First-principles data

compound  space group  system  functional  remark  result
Mg3CdTe4  No. 215  Bi replacing Te, an ordered alloy  r2SCAN+rVV10 with HSE06 band edges  spin-orbit coupling matters here, and is left out; a charge may not be stable; the host's gap may be too narrow; this method missed its lab check  transition level ε(3+/2+) measured from the VBM 0.05 eV; transition level ε(3+/2+) measured down from the CBM 2.70 eV; transition level ε(2+/+) measured from the VBM 0.20 eV; transition level ε(2+/+) measured down from the CBM 2.55 eV
zinc-blende GaP  -  Sb replacing Ga, in its lowest form at each charge  DFT-r2SCAN  not checked against measurements  transition level ε(2+/+) measured from the VBM 0.70 eV; pressure coefficient of the (+2/+1) charge transition level with respect to the valence band edge 11 meV/GPa; pressure coefficient of the energy separation from the (+2/+1) level up to the CBM -30 meV/GPa
monoclinic ZrO2  -  Sr replacing Zr, net spin 0 μB at charge 0 and 1 μB at charge -1, in a metastable form at charge 0  DFT-HSE06  one charge is never the lowest (negative U)  transition level ε(0/-) measured from the VBM 1.36 eV; transition level ε(0/-) measured down from the CBM 3.93 eV
2H-AlN  -  Hf-Ga pair (Hf_Al–Ga_Al), in its lowest form at each charge  DFT-r2SCAN  not checked against measurements  transition level ε(+/0) measured from the VBM 4.32 eV; pressure coefficient of the (+1/0) charge transition level with respect to the valence band edge 10 meV/GPa; pressure coefficient of the energy separation from the (+1/0) level up to the CBM 32 meV/GPa
GaAl3P4  No. 215  Ag replacing Al, an ordered alloy  r2SCAN with HSE06 band edges  less sure for a partly filled d or f shell; may be too deep  transition level ε(+/0) measured from the VBM 0.29 eV; transition level ε(+/0) measured down from the CBM 2.01 eV
diamond cubic Si  Fd-3m  Ga on Si's site next to interstitial Mn, net spin 5 μB at charge +1 and 4 μB at charge 0  DFT-r2SCAN  this method missed its lab check  transition level ε(+/0) measured from the VBM 0.47 eV; transition level ε(+/0) measured down from the CBM 0.31 eV
tetragonal BaTiO3  P4mm  C on O's site, on the 2c site with 2 Ti neighbours at a mean 1.99 Å  r2SCAN with HSE06 band edges  the perfect host is probably unstable at 0 K; an unsure finite-size correction; the host's gap is unsure  transition level ε(6+/4+) measured from the VBM 2.32 eV; transition level ε(6+/4+) measured down from the CBM 0.98 eV
wurtzite GaN  No. 186  vacancy-Mg pair (Vac_Ga–Mg_Ga), net spin 2 μB at charge -2 and 1 μB at charge -3  DFT-r2SCAN  the pair isn't bound at some charges; this method missed its lab check  transition level ε(2-/3-) measured from the VBM 1.69 eV; transition level ε(2-/3-) measured down from the CBM 0.67 eV
rutile TiO2  -  Mg replacing Ti, net spin 0 μB at charge 0 and 1 μB at charge -1, in a metastable form at charge -1  DFT-HSE06  the same atoms are lower as another defect; one charge is never the lowest (negative U); depends on the cell's size  transition level ε(0/-) measured from the VBM 3.00 eV; transition level ε(0/-) measured down from the CBM 0.42 eV
galena (PbS)  Fm-3m  Er on Pb's site  HSE06 + a hydrogenic model with r2SCAN's band mass  spin-orbit coupling matters here, and is left out; this method missed its lab check; 4f levels left out  transition level ε(+/0) measured from the VBM 0.80 eV; transition level ε(+/0) measured down from the CBM 0.00 eV
cristobalite-like GeSe2  No. 122  Ir replacing Ge  G₀W₀@r2SCAN + r2SCAN+rVV10 relaxation energies  spin-orbit coupling matters here, and is left out; less sure for a partly filled d or f shell; not converged with the cell's size; not checked against measurements  transition level ε(+/0) measured from the VBM 0.79 eV; transition level ε(0/-) measured from the VBM 1.42 eV
low quartz (SiO2)  -  S-Al pair (S_O–Al_Si), in its lowest form at each charge  DD-r2SCAN  not checked against measurements  transition level ε(+/0) measured from the VBM 3.28 eV; pressure coefficient of the (+1/0) charge transition level with respect to the valence band edge 144 meV/GPa; pressure coefficient of the energy separation from the (+1/0) level up to the CBM -15 meV/GPa
alpha-Si3N4  No. 159  Ca replacing Si, on the 6c site with 4 N neighbours at a mean 1.74 Å  DFT-HSE06  a charge may not be stable; the host's gap may be too narrow  transition level ε(0/-) measured from the VBM 1.04 eV; transition level ε(0/-) measured down from the CBM 5.10 eV
baddeleyite-type HfO2  -  Nb-N pair (Nb_Hf–N_O), in its lowest form at each charge  DFT-r2SCAN  the pair may not be bound; its two charges lie on unlike sites or axes; not checked against measurements  transition level ε(-/2-) measured from the VBM 4.13 eV; pressure coefficient of the (-1/-2) charge transition level with respect to the valence band edge 34 meV/GPa; pressure coefficient of the energy separation from the (-1/-2) level up to the CBM -28 meV/GPa
alpha-quartz GeO2  P3121  Hf on Ge's site next to a vacancy of O, in its lowest form at each charge  DFT-HSE06  the pair may not be bound; its two charges lie on unlike sites or axes; not checked against measurements  transition level ε(2+/0) measured from the VBM 3.31 eV
HfZrO4  Pc  Al on Zr's site next to Y on Zr's site, an ordered alloy, in its lowest form at each charge  DFT-r2SCAN  the pair may not be bound; its two charges lie on unlike sites or axes; not checked against measurements  transition level ε(0/2-) measured from the VBM 0.58 eV; pressure coefficient of the (0/-2) charge transition level with respect to the valence band edge -5 meV/GPa; pressure coefficient of the energy separation from the (0/-2) level up to the CBM 18 meV/GPa
Cl_Se adjacent to V_Se in the same Se plane, free-standing 2H-MoSe2 single layer  -  -  DFT-HSE06  such values missed their lab check  transition level ε(+/0) measured from the VBM 0.59 eV; transition level ε(+/0) measured down from the CBM 1.39 eV; vacuum-aligned ε(+1/0) -5.13 eV; transition level ε(0/-) measured from the VBM 1.62 eV; transition level ε(0/-) measured down from the CBM 0.36 eV; vacuum-aligned ε(0/-1) -4.10 eV
beta-Ga2O3  -  native O interstitial, net spin 1 μB at charge -1 and 0 μB at charge -2, in a metastable form at charge -2  DFT-HSE06  one charge is never the lowest (negative U)  transition level ε(-/2-) measured from the VBM 3.08 eV; transition level ε(-/2-) measured down from the CBM 1.13 eV
Al7BN8  No. 8  vanadium replacing B, an ordered alloy  G₀W₀@r2SCAN + r2SCAN relaxation energies  less sure for a partly filled d or f shell; the host's gap may be too narrow; not converged with the cell's size; not checked against measurements  transition level ε(2+/+) measured from the VBM 1.67 eV
H-adatom-decorated Mn_Mo in isolated 1L 2H-MoTe2  -  -  r2SCAN+rVV10  the same atoms are lower as another defect; such values missed their lab check  transition level ε(+/0) measured from the VBM 0.19 eV; transition level ε(+/0) measured down from the CBM 0.99 eV; vacuum-aligned ε(+1/0) -4.89 eV; transition level ε(0/-) measured from the VBM 0.74 eV; transition level ε(0/-) measured down from the CBM 0.43 eV; vacuum-aligned ε(0/-1) -4.33 eV
antimonselite (Sb2Se3)  -  interstitial F atom  r2SCAN+rVV10 with HSE06 band edges  a lower state may be missing  transition level ε(+/-) measured from the VBM 0.29 eV; transition level ε(+/-) measured down from the CBM 1.12 eV
ZB InP  -  Ga replacing P, in its lowest form at each charge  DFT-HSE06  the same atoms are lower as another defect; the spin is unsure  transition level ε(+/0) measured from the VBM 0.51 eV; pressure coefficient of the (+1/0) charge transition level with respect to the valence band edge -17 meV/GPa; pressure coefficient of the energy separation from the (+1/0) level up to the CBM 105 meV/GPa
Zn4SeS3  No. 215  As replacing S, an ordered alloy  DD-RSH-CAM  this method missed its lab check  transition level ε(2+/+) measured from the VBM 0.41 eV; transition level ε(2+/+) measured down from the CBM 3.29 eV; transition level ε(+/0) measured from the VBM 0.84 eV; transition level ε(+/0) measured down from the CBM 2.86 eV; transition level ε(0/-) measured from the VBM 1.44 eV; transition level ε(0/-) measured down from the CBM 2.27 eV
BN  No. 216  interstitial Pd atom  DFT-HSE06  a lower state may be missing; not converged with the cell's size; less sure for a partly filled d or f shell; the host's gap may be too narrow; this method missed its lab check  transition level ε(2+/0) measured from the VBM 2.25 eV; transition level ε(2+/0) measured down from the CBM 3.54 eV; transition level ε(0/2-) measured from the VBM 4.81 eV; transition level ε(0/2-) measured down from the CBM 0.98 eV